DFT results

crystal & system & functional & remark & molecular E_ads, negative for exothermic adsorption [eV] \\
\hline
amorphous SiO2 with 4.1 OH per 100 Å² of surface & AsH3 adsorbed, supercell area of 1.45 nm² & HSE06-D3(BJ)//r2SCAN+rVV10 & not checked against measurements; one patch of a glass that a learned potential made; the slab has a lower form & -0.53 \\